First-principles data

With r2SCAN+rVV10, we obtain for intermetallic Cs6Ba2Pd (No. 164) (remark: the magnetic order is undecided) a highest magnetic moment on any atom of 0.07 Bohr magnetons, a volume magnetization μ0M of 0.01 T and a spin polarization ratio at the Fermi energy (absolute value) of 7 %. Calculations on BaNb3VO6 (barium niobium vanadium oxide) (No. 99) with r2SCAN meta-GGA (remark: the magnetic order is undecided) yield a highest magnetic moment on any atom of 1.36 Bohr magnetons, a volume magnetization μ0M of 0.00 T, a spin polarization ratio at the Fermi energy (absolute value) of 0.00 % and an energy by which FM order is favored over the best competing order of -1.5 meV per magnetic atom.